First-principles data

Compound	Symmetry	Theory	Bulk modulus [GPa]
tetragonal Pb2OF2	P42/nmc	r²SCAN+rVV10	38
tetragonal Fe3Pt4Ag	P4/mmm	r2SCAN meta-GGA	199
orthorhombic BaCa2Zn2	Cmmm	r2SCAN meta-GGA	22
tetragonal Zr8C4O	P-4m2	r2SCAN meta-GGA	168
monoclinic In2Ti2O7	C2/m	r2SCAN meta-GGA	142
rhombohedral Cs2BaP2O6	R-3m	r²SCAN+rVV10	61
hexagonal BiSc4Te3	P63/mmc	r2SCAN meta-GGA	66
orthorhombic Sr2BiO4	Pbam	r2SCAN meta-GGA	99
Nd2NiRuO6	P21/c	r2SCAN meta-GGA	184
tetragonal HoFe2Ge2	I4/mmm	r2SCAN meta-GGA	116
orthorhombic La2Rh4In3	Cmce	r2SCAN meta-GGA	111
monoclinic Tl2MoF5	C2/c	r²SCAN+U	31